DFT results

We ran AM05 on Ge substituting for C in YbNi2B2C in I4/mmm (1 in 5) (remark: doubtful: it includes the strain energy of another functional's geometry) and found that its substitutional energy is 2.1 eV.

When a Si-for-Ge substitution (SiGe) (8-fold site) in Ca5Ge3 in I4/mcm (1 in every 12 substituted) is calculated with PET-MAD-S 1.6 (machine-learned potential), the substitutional energy is 0.6 eV.

When a S-for-Cl substitution (SCl) in Tl2TiFCl4 in P4/mmm (1 in every 16 substituted) is calculated with DFT-r2SCAN, the substitutional energy is 1.2 eV.

When a Zn-for-In substitution (ZnIn) in Pt4Pd5In4 in P-1 (1 in every 8 substituted) is calculated with DFT-r2SCAN, the substitutional energy is 0.2 eV.

When a Sb-for-Te substitution (SbTe) (site 2 of 4) in BaCu6SeTe6 in P2 (1 in every 12 substituted) is calculated with DFT-r2SCAN, the substitutional energy is 0.8 eV.

We ran DFT-r2SCAN on Fe substituting for Ta in Ca2Ta2O7 in Fd-3m (1 in 8) (remark: doubtful) and found that its substitutional energy is 7.6 eV.

When an As-for-O substitution (As_O) (site 1 of 6) in Zn2BiVO6 in P-1 (1 in every 24 substituted) is calculated with DFT-r2SCAN, the substitutional energy is 6.1 eV.

We ran SevenNet-0 (machine-learned potential) on a Ga-for-Ge substitution (GaGe) in Ti3Ge in I4/mmm (1 in every 9 substituted) and found that its substitutional energy is 0.4 eV.